According to MACE-MPA-0 (machine-learned potential), TiRu5Si4 (space group P4/mmm) (remark: without LO-TO splitting) has a highest Γ-point phonon frequency of 403 cm⁻¹.

At the MEAM (force field) level, Pd5Ni2 (space group I4/mmm) (remark: without LO-TO splitting) shows a highest Γ-point phonon frequency of 262 cm⁻¹.

According to DFT (PBEsol), Cd6S5Te (space group C2) (remark: without LO-TO splitting) has a highest Γ-point phonon frequency of 286 cm⁻¹.

According to PET-MAD-S 1.6 (machine-learned potential), Rh2Pd (space group I4/mmm) (remark: without LO-TO splitting) has a highest Γ-point phonon frequency of 232 cm⁻¹.

At the PET-MAD-S 1.6 (machine-learned potential) level, Hf3Rh2PdGaAl2 (space group Amm2) (remark: without LO-TO splitting) shows a highest Γ-point phonon frequency of 335 cm⁻¹.

According to DFT (PBEsol), K4ThO4 (space group C2/m) (remark: without LO-TO splitting) has a highest Γ-point phonon frequency of 496 cm⁻¹.

At the r2SCAN meta-GGA level, InGeTe3 (space group P21/m) (remark: without LO-TO splitting) shows a highest Γ-point phonon frequency of 194 cm⁻¹.

At the DFT (PBEsol) level, RhCu5Al6 (space group Cmmm) (remark: without LO-TO splitting) shows a highest Γ-point phonon frequency of 366 cm⁻¹.

According to SevenNet-l3i5 (machine-learned potential), Y3Ru2Au (space group P4/mmm) (remark: without LO-TO splitting) has a highest Γ-point phonon frequency of 174 cm⁻¹.

At the PET-OMAD-S (machine-learned potential) level, Ti2Mo3Si4 (space group P21/c) (remark: without LO-TO splitting) shows a highest Γ-point phonon frequency of 462 cm⁻¹.

According to PET-MAD-S 1.6 (machine-learned potential), YAuCuIn (space group F-43m) (remark: without LO-TO splitting) has a highest Γ-point phonon frequency of 158 cm⁻¹.

According to DFT (PBEsol), Sr3InO (space group P63/mmc) (remark: without LO-TO splitting) has a highest Γ-point phonon frequency of 402 cm⁻¹.

At the MACE-MPA-0 (machine-learned potential) level, FeIr2 (space group C2/m) (remark: not the ground state; without LO-TO splitting) shows a highest Γ-point phonon frequency of 220 cm⁻¹.

According to PET-MAD-S 1.6 (machine-learned potential), Sn4PSe3 (space group I4/mmm) (remark: without LO-TO splitting) has a highest Γ-point phonon frequency of 209 cm⁻¹.

According to PET-OMat-S (machine-learned potential), Ca2PdIn (space group P4/mmm) (remark: doubtful: it relaxed to a cell whose proportions differ from the given one's by over 8%; without LO-TO splitting) has a highest Γ-point phonon frequency of 224 cm⁻¹.

According to PET-OMAD-S (machine-learned potential), CaInClBr2 (space group Cmcm) (remark: without LO-TO splitting) has a highest Γ-point phonon frequency of 241 cm⁻¹.